DFT results

compound & symmetry & system & theory & remark & workfunction [eV] \\
\hline
calcium niobium oxide CaNbO3 & R3c & (11-20) surface, 5.6-Å-thick slab & BEEF-vdW & - & 3.01 \\
Sc2Ge & P4/nmm & (001) surface, 7.4 Å film & HSE06 & - & 3.27 \\
barium indium phosphide BaInP & - & (100) slab, thickness ≈ 8 Å, indices referred to the ordered cell, Sr substituted for the outermost Ba & PBEsol & doubtful & 3.66 \\
TaTi2SiC4(11-20) surface & P3m1 & 6.5-Å-thick slab & r²SCAN & - & 3.61 \\
Ta5Mo4Ni & P4/mmm & (101) surface, 9.4 Å film & PBEsol & - & 3.71 \\
Zr-Ti-Mn compound ZrTi2Mn & P4/mmm & (110) surface, 8.5-Å-thick slab & LDA & - & 4.25 \\
YPd2Sb & - & (11-20) film, about 11 Å thick (on the ordered crystal's own axes), with Ag for the outermost Pd & BLYP & - & 3.71 \\
Ni-Au compound NiAu & - & (001) slab, approximately 14 Å thick & optB86b-vdW & - & 5.19 \\
barium palladium boride BaPd4B & Pnma & (001) surface, 17.9-Å-thick slab & PBEsol & - & 3.04 \\
Pd-Au compound Pd7Au5 & C2/m & (100) surface, 19.2-Å-thick slab & GAM & - & 4.99 \\
Ta-W compound Ta2W5 & R-3m & (0001) surface, 19.3-Å-thick slab & PBEsol & - & 4.27 \\
TiZnGa & P-6m2 & (11-20) surface, 4.2 Å film & HSE06 & - & 4.72 \\
SrIr2In2 & P4/nmm & (100) surface, 4.5 Å film & PBEsol & - & 3.20 \\
Ti-Pd-Cu-In compound TiPdCuIn & F-43m & (110) surface, 8.9-Å-thick slab & PBEsol & - & 4.37 \\
Ti-Mo-Ga compound TiMo2Ga2 & P4/mbm & (100) surface, 6.7-Å-thick slab & LDA & - & 4.58 \\
Mg-Hf-Ir compound MgHf2Ir3 & P4/mmm & (110) surface, 4.4-Å-thick slab & HSE06 & - & 4.13 \\
La-Pd-Au compound LaPd2Au & Pmma & (001) surface, 20.5-Å-thick slab & r2SCAN+SOC & - & 3.88 \\
strontium aluminum germanide Sr3Al2Ge4 & C2/m & (110) surface, 15.8-Å-thick slab & HSE12 & doubtful: the differences between the cells may be largely numerical noise or rounding & 3.02 \\
Hf-Zr compound HfZr2 & Cmcm & (001) surface, 7.6-Å-thick slab & r²SCAN & - & 4.27 \\
Ca2Cu3O5 & Cmmm & (100) surface, 7.7 Å film & PBEsol & - & 4.62 \\
strontium palladium phosphide SrPdP & P2_13 & (001) surface, 6.4-Å-thick slab & r²SCAN & - & 3.74 \\
Ti-Rh compound TiRh5 & Cmmm & (100) surface, 7.6-Å-thick slab & vdW-DF3-opt1 & - & 4.98 \\
Ti-Cu-Al compound TiCu2Al & P6_3/mmc & (10-10) surface, 7.1-Å-thick slab & LDA & - & 4.26 \\
rubidium potassium sodium arsenide RbK3Na2As2 & P3m1 & (11-20) surface, 8.0-Å-thick slab & LDA & doubtful & 2.71 \\